DFT results

Crystal & Symmetry & Theory & Remark & Result \\
\hline
Ag$_{3}$InF$_{6}$ & R-3c & DFT-r2SCAN & has imaginary modes & maximum imaginary frequency in the phonon spectrum (given as negative) -18 cm⁻¹; high-frequency edge of the phonon DOS 481 cm⁻¹ \\
TaNb(PO$_{4}$)$_{3}$ & R3c & DFT-r2SCAN & has imaginary modes & maximum imaginary frequency in the phonon spectrum (given as negative) -262 cm⁻¹; high-frequency edge of the phonon DOS 1235 cm⁻¹ \\
BaSr$_{2}$RhO$_{6}$ & P2$_{1}$/c & DFT-r2SCAN & has imaginary modes & maximum imaginary frequency in the phonon spectrum (given as negative) -82 cm⁻¹; high-frequency edge of the phonon DOS 662 cm⁻¹ \\
La$_{4}$FeO$_{8}$ & Cmmm & r²SCAN+U & has imaginary modes & maximum imaginary frequency in the phonon spectrum (given as negative) -109 cm⁻¹; high-frequency edge of the phonon DOS 746 cm⁻¹; highest zone-centre LO frequency 725 cm⁻¹ \\
CaSn$_{2}$F$_{6}$ & P-1 & r²SCAN+rVV10 & has imaginary modes & maximum imaginary frequency in the phonon spectrum (given as negative) -22 cm⁻¹; high-frequency edge of the phonon DOS 522 cm⁻¹; highest zone-centre LO frequency 522 cm⁻¹ \\
La$_{2}$Bi$_{4}$O$_{9}$ & C2 & DFT-r2SCAN & has imaginary modes & maximum imaginary frequency in the phonon spectrum (given as negative) -120 cm⁻¹; high-frequency edge of the phonon DOS 601 cm⁻¹; highest zone-centre LO frequency 600 cm⁻¹ \\
Y$_{2}$ScN$_{3}$ & Immm & DFT-r2SCAN & has imaginary modes & maximum imaginary frequency in the phonon spectrum (given as negative) -34 cm⁻¹; high-frequency edge of the phonon DOS 622 cm⁻¹; highest zone-centre LO frequency 600 cm⁻¹ \\
Ca2ZrF8 & I-42m & DFT-r2SCAN & has imaginary modes & maximum imaginary frequency in the phonon spectrum (given as negative) -38 cm⁻¹; high-frequency edge of the phonon DOS 627 cm⁻¹; highest zone-centre LO frequency 627 cm⁻¹ \\